Within DFT-HSE06, CdIn2GeN4 (I-42m) is found to have an atomic volume of 14.2 Å^3/atom.